Cl at the Σ5 symmetric tilt grain boundary on the (310) plane with [001] tilt axis in fcc Rh, one solute per 0.91 nm² of boundary area | DFT (PBEsol) (remark: the same calculation in r2SCAN missed its lab check) | ΔE_seg for the most stable segregation site, bulk Rh substitutional reference (negative = attractive) -1.55 eV